We ran r2SCAN+rVV10 on HfO2 (polar orthorhombic Pca2₁) doped with Sr on 3.12% of the cation sublattice and charge-balanced by vacancies on 1.56% of O sites (clamped to the polar phase's (111) plane at +3% biaxial strain, in its own lowest orientation, one quasi-random Hf31SrO63 cell) and found that its effective CN of Sr is 6.3, its average first-shell bond length of Sr is 2.458 Å, its effective CN of Hf is 6.4, its average first-shell bond length of Hf is 2.136 Å, its effective CN of O is 3.3 and its average first-shell bond length of O is 2.139 Å.
We ran r2SCAN+rVV10 on a perovskite cell of 4 SrTiO3 units with 1 of its strontium atoms replaced by barium ((111) film clamped to the lattice of SrRuO3, space group Pm) (remark: not checked against measurements; for one orientation of the dopants) and found that its effective coordination number (ECN) of strontium is 11.9, its maximum Sr displacement from the ideal position is 0.08 Å, its average bond length dav of Ti is 1.951 Å, its minimum bond length around Ti is 1.895 Å, its effective coordination number (ECN) of titanium is 5.8 and its maximum Ti displacement from the ideal position is 0.10 Å.
We ran r2SCAN+rVV10 on Sr- and W-codoped o-ZrO2 (Pca2₁), Sr at 3.12% and W at 3.12% of the cation sublattice (stress-free, one quasi-random Zr30SrWO64 cell) and found that its effective CN of Sr is 6.8, its average first-shell bond length of Sr is 2.388 Å, its effective CN of Zr is 6.6, its average first-shell bond length of Zr is 2.144 Å, its effective CN of W is 6.2 and its average first-shell bond length of W is 1.968 Å.
We ran r2SCAN+rVV10 on a perovskite cell of 4 SrTiO3 units with 3 of its strontium atoms replaced by barium (lowest arrangement found, (111) film clamped to the lattice of SrRuO3, space group Pm) (remark: not checked against measurements; for one orientation of the dopants) and found that its effective coordination number (ECN) of strontium is 11.8, its maximum Sr displacement from the ideal position is 0.10 Å, its average bond length dav of Ti is 1.953 Å, its minimum bond length around Ti is 1.878 Å, its effective coordination number (ECN) of titanium is 5.6 and its maximum Ti displacement from the ideal position is 0.14 Å.
We ran r2SCAN+rVV10 on ZrO2 (polar orthorhombic Pca2₁) doped with Sr on 3.12% of the cation sublattice and charge-balanced by vacancies on 1.56% of O sites ((111) film at -1% biaxial strain, one quasi-random Zr31SrO63 cell) and found that its effective CN of Sr is 6.3, its average first-shell bond length of Sr is 2.436 Å, its effective CN of Zr is 6.7, its average first-shell bond length of Zr is 2.137 Å, its effective CN of O is 3.4 and its average first-shell bond length of O is 2.138 Å.
We ran r2SCAN+rVV10 on perovskite SrTiO3 with 2 La for Sr and 2 Ga for Ti in 8 formula units (one quasi-random cell, stress-free, space group Amm2) (remark: not checked against measurements; its symmetry isn't settled) and found that its effective coordination number (ECN) of strontium is 11.0, its maximum Sr displacement from the ideal position is 0.08 Å, its average bond length dav of Ti is 1.950 Å, its minimum bond length around Ti is 1.897 Å, its effective coordination number (ECN) of titanium is 6 and its maximum Ti displacement from the ideal position is 0.04 Å.
When a perovskite cell of 4 SrTiO3 units with 1 of its strontium atoms replaced by barium ((111) film at +2% biaxial strain, space group Pm) is calculated with r2SCAN+rVV10 (remark: not checked against measurements; for one orientation of the dopants), the effective coordination number (ECN) of strontium is 11.6, the maximum Sr displacement from the ideal position is 0.15 Å, the average bond length dav of Ti is 1.951 Å, the minimum bond length around Ti is 1.858 Å, the effective coordination number (ECN) of titanium is 5.4 and the maximum Ti displacement from the ideal position is 0.18 Å.
When 6.25 cat% Sr-doped polar orthorhombic HfO2 (Pca21) with charge-compensating vacancies on 3.12% of the oxygen sites and dopants sequentially filling neighboring cation layers perpendicular to the c axis (stress-free, Hf30Sr2O62 cell) is calculated with r2SCAN+rVV10, the effective CN of Sr is 6.3, the average first-shell bond length of Sr is 2.446 Å, the effective CN of Hf is 6.6, the average first-shell bond length of Hf is 2.125 Å, the effective CN of O is 3.3 and the average first-shell bond length of O is 2.128 Å.
We ran r2SCAN+rVV10 on a perovskite cell of 4 SrTiO3 units with 3 of its strontium atoms replaced by barium (lowest arrangement found, stress-free, space group Pm) (remark: not checked against measurements; a lower form of the perovskite cell exists) and found that its effective coordination number (ECN) of strontium is 11.7, its maximum Sr displacement from the ideal position is 0.13 Å, its average bond length dav of Ti is 1.955 Å, its minimum bond length around Ti is 1.876 Å, its effective coordination number (ECN) of titanium is 5.4 and its maximum Ti displacement from the ideal position is 0.17 Å.
When Ruddlesden-Popper Sr2TiO4 with 2 Sr replaced by Ca per 4 formula units (lowest arrangement found, stress-free, space group Cm) is calculated with r2SCAN+rVV10 (remark: not checked against measurements; its symmetry isn't settled), the effective coordination number (ECN) of strontium is 8.5, the maximum Sr displacement from the ideal position is 0.09 Å, the average bond length dav of Ti is 1.949 Å, the minimum bond length around Ti is 1.929 Å, the effective coordination number (ECN) of titanium is 6 and the maximum Ti displacement from the ideal position is 0.07 Å.
We ran r2SCAN+rVV10 on tetragonal (P42/nmc) Hf0.75Zr0.25O2 with Sr on 6.25% of the cation sites and compensating vacancies on 3.12% of the O sites (stress-free, one quasi-random Hf23Zr7Sr2O62 cell) (remark: the tetragonal cell is distorted, and is tetragonal only on average) and found that its effective CN of Sr is 7.0, its average first-shell bond length of Sr is 2.477 Å, its effective CN of Hf is 6.6, its average first-shell bond length of Hf is 2.132 Å, its effective CN of Zr is 6.7 and its average first-shell bond length of Zr is 2.150 Å.
We ran r2SCAN+rVV10 on a perovskite cell of 8 SrZrO3 units with 6 of its strontium atoms replaced by barium (one quasi-random cell, stress-free, space group P21/m) (remark: not checked against measurements; its symmetry isn't settled) and found that its effective coordination number (ECN) of strontium is 10.5, its maximum Sr displacement from the ideal position is 0.02 Å, its average bond length dav of Zr is 2.098 Å, its minimum bond length around Zr is 2.081 Å, its effective coordination number (ECN) of zirconium is 6 and its maximum Zr displacement from the ideal position is 0.02 Å.
When Sr-Mo co-doped m-ZrO2 (P21/c), 3.12 cat% Sr and 3.12 cat% Mo (stress-free, one quasi-random Zr30SrMoO64 cell) is calculated with r2SCAN+rVV10, the effective CN of Sr is 6.8, the average first-shell bond length of Sr is 2.375 Å, the effective CN of Zr is 6.7, the average first-shell bond length of Zr is 2.142 Å, the effective CN of Mo is 5.9 and the average first-shell bond length of Mo is 1.959 Å.
We ran r2SCAN+rVV10 on ZrO2 (polar orthorhombic Pca2₁) doped with Sr on 3.12% of the cation sublattice and charge-balanced by vacancies on 1.56% of O sites (stress-free, one quasi-random Zr31SrO63 cell) and found that its effective CN of Sr is 6.3, its average first-shell bond length of Sr is 2.444 Å, its effective CN of Zr is 6.6, its average first-shell bond length of Zr is 2.143 Å, its effective CN of O is 3.3 and its average first-shell bond length of O is 2.144 Å.
When tetragonal (P42/nmc) HfO2 with Sr on 6.25% of the cation sites and compensating vacancies on 3.12% of the O sites (stress-free, one quasi-random Hf30Sr2O62 cell) is calculated with r2SCAN+rVV10 (remark: the tetragonal cell is distorted, and is tetragonal only on average), the effective CN of Sr is 7.1, the average first-shell bond length of Sr is 2.487 Å, the effective CN of Hf is 6.7, the average first-shell bond length of Hf is 2.133 Å, the effective CN of O is 3.4 and the average first-shell bond length of O is 2.139 Å.
We ran r2SCAN+rVV10 on monoclinic (P21/c) Hf0.5Zr0.5O2 with Sr on 3.12% of the cation sites and compensating vacancies on 1.56% of the O sites (clamped to the polar phase's (001) plane at -2% biaxial strain, in its own lowest orientation, one quasi-random Zr16Hf15SrO63 cell) and found that its effective CN of Sr is 5.5, its average first-shell bond length of Sr is 2.385 Å, its effective CN of Hf is 6.6, its average first-shell bond length of Hf is 2.106 Å, its effective CN of Zr is 6.5 and its average first-shell bond length of Zr is 2.120 Å.